According to GGA-PBEsol, SmCo2Ge2 (101) [I4/mmm] (7.3 Å thick layer) has a D(E) averaged from about 0.2 eV below to about 0.2 eV above EF of 2.443 states/eV per atom, a spin polarisation of the electronic states near the Fermi level of 75.66 % and a maximum atom-resolved spin moment of 5.567 μB. At the WC level, the (100) surface of CdSn2Te3 [I4/mmm] (6.6 Å film) shows a D(E) averaged from about 0.2 eV below to about 0.2 eV above EF of 0.405 states/eV per atom.